Computed values

Q: What does ωB97M-V//r2SCAN+rVV10 give for the reaction Mo(MeCp)(CO)2(NO) → Mo(MeCp)(CO)(NO)* + CO (Mo(MeCp)(CO)2(NO) = dicarbonyl(methylcyclopentadienyl)(nitrosyl)molybdenum) at a full inhibitor layer of (dimethylamino)trimethylsilane (bound by SiMe3(NMe2) + H* → SiC3H9* + C2H7N; 2.8 per nm²), less one molecule per cell, on non-crystalline SiO$_2$ with 4.1 surface OH groups per square nanometer (supercell area of 1.45 nm²) (remark: not checked against measurements; one patch of a glass that a learned potential made; the slab has a lower form)?
A: The reaction energy from the separated reactants to the adsorbed products is 0.36 eV and the energy of the separated products relative to the separated reactants is 0.56 eV.

Task: estimate the optB88-vdW//r2SCAN+rVV10 result for the reaction MoCl5 → MoCl4* + Cl* at a full inhibitor layer of butanethiol (bound by BuSH → C4H9S* + H*; 4.4 per nm²) on bare NiSi(010) slab cut from the Pnma cell with b as its shortest edge (supercell area of 1.13 nm²) (remark: not checked against measurements; other bonds change too; the slab has a lower form).
Answer: reaction energy from the separated reactants to the adsorbed products -0.70 eV

Task: estimate the optB88-vdW//r2SCAN+rVV10 result for the reaction [C2H3O2]* + Hf(NO3)4 → NO3* + [C2H3O2]Hf(NO3)3* at a full inhibitor layer of acetic acid (bound by AcOH + OH* → C2H3O2* + H2O; 6.7 per nm²), less one molecule per cell, on non-crystalline HfO$_2$ with 6.7 surface OH groups per square nanometer (supercell area of 1.19 nm²) (remark: not checked against measurements; one patch of a glass that a learned potential made).
Answer: reaction energy from the separated reactants to the adsorbed products -0.68 eV

Q: What does RPBE//r2SCAN+rVV10 give for the reaction C4H11O3Si* + H2O → Si(nBu)(OH)3 + OH* at a full inhibitor layer of butyltrihydroxysilane (bound by Si(nBu)(OH)3 → SiC4H11O3* + ½ H2; 5.4 per nm²) on clean Cu(111) (supercell area of 1.48 nm²) (remark: r2SCAN+rVV10 missed its lab check on layers' densities and losses)?
A: The reaction energy from the separated reactants to the adsorbed products is 0.74 eV, the energy of the separated products relative to the separated reactants is -1.00 eV and the by-product desorption energy is -1.74 eV.